Simulation summary

Task: estimate the GGA-PBEsol result for LuRhAl5 [P4/mmm, #123].
Answer: bulk resistivity at room temperature 11.1 μΩ-cm

Q: What does derived from a calculation of effective masses (r2SCAN on HSE06+D3's structure, without spin-orbit coupling) give for I-copper tungsten selenide?
A: The r2SCAN hole effective mass averaged in the layer plane is 0.84 mₑ.